Formula & Space group & Case & Theory & Result & measured \\
\hline
orthorhombic ordered Sc$_{0.5}$Al$_{0.5}$N & No. 59 & (010) facet, 8.7 Å thick film & r²SCAN & calculated minimum direct energy gap 1.550 eV & - \\
Au & - & (111)-oriented film, approx. thickness 7 Å, Ag instead of the outermost Au & r²SCAN & density of electronic states g(E) within roughly 0.2 eV on either side of the Fermi level 0.297 states/eV per atom & - \\
tetragonal ordered Hf$_{0.5}$Ti$_{0.5}$O$_2$ & No. 141 & - & GGA-PBE & ρ 7.835 g/cm³; mean nearest-neighbour distance 2.136 Å; lattice parameter a 4.977 Å; c 9.938 Å; average distance d$_{avg}$ from Ti to the 8 nearest atoms 2.127 Å & Hf0.5Ti0.5O2 (Pbcn): density 7.21 g/cm³ \\
orthorhombic ordered Hf$_{0.75}$Ti$_{0.25}$C & No. 65 & - & PET-OMAD-S (machine-learned potential) & E$_f$ -0.95 eV atom⁻¹ & - \\
trigonal ordered Ga$_{0.5}$Al$_{0.5}$As$_{0.5}$Sb$_{0.5}$ & No. 156 & Ti dopant on an Al site, sublattice concentration 1/9 & GGA-PBEsol & lattice parameter a 4.177 Å; c 6.904 Å; average distance from the dopant site to its 4 nearest neighbors 2.599 Å; volume change per atom 0.287 % & - \\
tetragonal Bi$_2$O$_2$Se & No. 139 & (101) facet, 3.7 Å thick film & HSE06@PBE & calculated electronic band gap 2.40 eV & - \\
trigonal HfNb$_2$CN$_2$ & No. 164 & (10$\bar{1}$0) facet, 10.9 Å thick film & vdW-DF-C09 & WF 3.89 eV & - \\
rhombohedral NiHgAl$_4$ & No. 166 & - & GGA-PBEsol & mean atomic volume 17.3 Å³/atom & - \\